DFT results

We ran EV93 on molybdenum at the zinc position in ZnTi2N MAX phase (1 in 8) and found that its D(E) averaged from about 0.4 eV below to about 0.4 eV above E_F is 0.624 states/eV per atom.
We ran DFT (PBEsol) on Pt12V3Ta (No. 42) and found that its D(E) averaged from about 0.4 eV below to about 0.4 eV above E_F is 0.821 states/eV per atom and its ΔH_mix relative to VPt3 (Pmmn) and TaPt3 (Pmmn) is 4.856 meV/atom.
When ZnAuLaCa (No. 216) is calculated with HISS, the D(E) averaged from about 0.4 eV below to about 0.4 eV above E_F is 0.555 states/eV per atom.
We ran hybrid DFT (HSE06) on GaPtMo6 (No. 200) and found that its D(E) averaged from about 0.4 eV below to about 0.4 eV above E_F is 0.485 states/eV per atom.
We ran r²SCAN+SOC on a neutral palladium monovacancy (4-fold site) in In4AgPd3Ba2 (No. 21) (30-atom cell) and found that its D(E) averaged from about 0.4 eV below to about 0.4 eV above E_F is 0.586 states/eV per atom.
When Y2TeSe (P4mm) is calculated with r²SCAN+SOC, the D(E) averaged from about 0.4 eV below to about 0.4 eV above E_F is 0.485 states/eV per atom.
We ran BEEF-vdW on a neutral niobium monovacancy in AuRuNb6 (No. 200) (32-atom cell) and found that its D(E) averaged from about 0.4 eV below to about 0.4 eV above E_F is 0.918 states/eV per atom.
We ran AM05 on AgCu2Sn3 (No. 167) and found that its D(E) averaged from about 0.4 eV below to about 0.4 eV above E_F is 0.358 states/eV per atom.
When Pt2La2Ge3 (No. 11) is calculated with DFT (PBEsol), the D(E) averaged from about 0.4 eV below to about 0.4 eV above E_F is 0.406 states/eV per atom.
We ran DFT (r2SCAN) on a neutral ruthenium monovacancy (next to 2 Cu, 6 Ru and 6 Ta) in CuRu4Ta3 (No. 47) (32-atom cell) and found that its D(E) averaged from about 0.4 eV below to about 0.4 eV above E_F is 0.424 states/eV per atom.
When a neutral nitrogen monovacancy (site 4 of 7) in Nb2Zr4HfN7 (No. 8) (42-atom cell) is calculated with hybrid DFT (HSE06), the D(E) averaged from about 0.4 eV below to about 0.4 eV above E_F is 0.274 states/eV per atom.
We ran DFT (r2SCAN) on a neutral chromium monovacancy (14-fold site) in Cr3WNb4N4 (No. 38) (24-atom cell) and found that its D(E) averaged from about 0.4 eV below to about 0.4 eV above E_F is 0.440 states/eV per atom.
We ran v2-sregTM on arsenic at the tellurium position (next to 3 Hf) in a sheet of TiHf2Se2Te4 (1 in 12) and found that its D(E) averaged from about 0.4 eV below to about 0.4 eV above E_F is 0.222 states/eV per atom.
When a neutral platinum monovacancy (site 1 of 5) in Pt5Se8Te2 (No. 156) (45-atom cell) is calculated with HSE06+D3(BJ), the D(E) averaged from about 0.4 eV below to about 0.4 eV above E_F is 0.215 states/eV per atom.
When neutral interstitial copper in americium oxybromide (AmOBr) (No. 129) (24-atom cell) is calculated with LDA+U (remark: doubtful), the D(E) averaged from about 0.4 eV below to about 0.4 eV above E_F is 0.262 states/eV per atom and the spin polarisation near the Fermi level is 100 %.
When copper at the gold position in AuLaSi (No. 194) (25% Cu) is calculated with DFT (PBEsol), the D(E) averaged from about 0.4 eV below to about 0.4 eV above E_F is 0.601 states/eV per atom.